Simulation summary

Formula	Space group	Case	Method	Remark	Result
zinc tantalate (ZnTa2O6)	P42/mnm, no. 136	tungsten-on-tantalum substitution (W_{Ta})	DD-RSH-CAM	-	transition level ε(2-/3-) measured down from the CBM 0.42 eV
zirconium titanate (ZrTiO4)	P2/c, no. 13	interstitial hydrogen atom (H_{i})	DD-RSH-CAM	-	transition level ε(+/0) measured down from the CBM 1.25 eV; transition level ε(0/-) measured down from the CBM 0.54 eV
CaSc2TiO6	R3	Nb on Ti's site	r²SCAN with HSE06 band edges	further charges may be stable	transition level ε(+/0) measured down from the CBM 0.79 eV
Ba2FO3Sc	I4mm, no. 107	chlorine-on-oxygen substitution (Cl_{O}), site 2a at 0 0 0.48	r²SCAN with HSE06 band edges	further charges may be stable	transition level ε(+/0) measured down from the CBM 0.29 eV
Nb3O24Sc11	P1, no. 1	tungsten-on-niobium substitution (W_{Nb}), site 1a at 0.51 0.32 0.65	r²SCAN with HSE06 band edges	further charges may be stable	transition level ε(+/0) measured down from the CBM 0.88 eV
Cs2Sn(NH2)6	P-3	Eu on Sn's site	r²SCAN+rVV10 with HSE06 band edges	-	transition level ε(-/2-) measured down from the CBM 0.10 eV
AlInSb2	P-4m2, no. 115	silicon-on-aluminum substitution (Si_{Al})	DD-RSH-CAM	-	transition level ε(+/0) measured down from the CBM 0.22 eV
N6Sr5Ti2	C2/c, no. 15	titanium-on-strontium antisite defect (Ti_{Sr}), site 8f at 0.16 0.38 0.72	DD-RSH-CAM	further charges may be stable	transition level ε(+/0) measured down from the CBM 0.26 eV
B2Ba2CaO6	C2/m, no. 12	barium-on-calcium antisite defect (Ba_{Ca})	r²SCAN with HSE06 band edges	-	transition level ε(0/-) measured down from the CBM 0.40 eV
Li4Ta3NbO12	R3	O vacancy, site 9b at 0.05 0.34 0.61	DD-RSH-CAM	further charges may be stable	transition level ε(+/0) measured down from the CBM 1.33 eV
SrTiO3	R-3c	interstitial Ti	r²SCAN with HSE06 band edges	further charges may be stable; By its imaginary polar vibration the perfect crystal would distort at 0 K, and these numbers are for the undistorted form	transition level ε(4+/3+) measured down from the CBM 0.64 eV
LaZnSbO	P4/nmm	Fe on Zn's site	r²SCAN with HSE06 band edges	-	transition level ε(0/-) measured down from the CBM 0.08 eV
In2O3	Pbcn	V on In's site	r²SCAN with HSE06 band edges	further charges may be stable	transition level ε(2+/+) measured down from the CBM 0.57 eV
Mg2O8Pt3	C2/m, no. 12	platinum self-interstitial (Pt_{i})	r²SCAN with HSE06 band edges	-	transition level ε(0/-) measured down from the CBM 1.06 eV
GeO4Ti	Cmmm, no. 65	interstitial hydrogen atom (H_{i})	DD-RSH-CAM	further charges may be stable	transition level ε(+/0) measured down from the CBM 0.27 eV
tetragonal PbTiO3	P4mm	O vacancy, site 1b at 0.5 0.5 0.84	DD-RSH-CAM	further charges may be stable	transition level ε(2+/+) measured down from the CBM 1.48 eV; transition level ε(+/0) measured down from the CBM 0.72 eV
BIT (Bi4Ti3O12)	Pc, no. 7	interstitial hydrogen atom (H_{i})	DD-RSH-CAM	-	transition level ε(+/0) measured down from the CBM 1.19 eV; transition level ε(0/-) measured from the VBM 4.35 eV; transition level ε(0/-) measured down from the CBM 0.04 eV
CaHfO7Ti2	P-1, no. 2	niobium-on-hafnium substitution (Nb_{Hf}), site 2i at 0.5 0.76 0.97	DD-RSH-CAM	further charges may be stable	transition level ε(+/0) measured down from the CBM 1.50 eV
O3PbRb2	Pnma, no. 62	aluminum-on-lead substitution (Al_{Pb})	r²SCAN with HSE06 band edges	-	transition level ε(+/0) measured down from the CBM 1.28 eV
ZnRh2O4	Fd-3m	interstitial Zn	r²SCAN with HSE06 band edges	-	transition level ε(-/2-) measured down from the CBM 0.02 eV
barium aluminum niobate (Ba2AlNbO6)	Fm-3m, no. 225	fluorine-on-oxygen substitution (F_{O})	r²SCAN with HSE06 band edges	further charges may be stable	transition level ε(+/0) measured down from the CBM 0.76 eV
titanium niobate (TiNb2O7)	Cm, no. 8	vacancy on the oxygen sublattice (V_{O}), site 2a at 0.54 0 0.55	DD-RSH-CAM	further charges may be stable; By its imaginary polar vibration the perfect crystal would distort at 0 K, and these numbers are for the undistorted form	transition level ε(2+/+) measured down from the CBM 0.64 eV
MgSe2Zn	Pna21, no. 33	selenium self-interstitial (Se_{i})	r²SCAN+rVV10 with HSE06 band edges	further charges may be stable	transition level ε(0/2-) measured down from the CBM 0.60 eV
cubic perovskite BZO	-	zirconium self-interstitial (Zr_{i})	r²SCAN with HSE06 band edges	-	transition level ε(-/2-) measured down from the CBM 0.22 eV